DFT results

We ran GGA-PBEsol on cubic ordered Na1.5Li0.5O (Pn-3m, no. 224) (remark: doubtful: the cell and its end members may not have kept one structure) and found that its Na2O–Li2O mixing energy (Fm-3m endmembers as reference) is 91.41 meV atom⁻¹.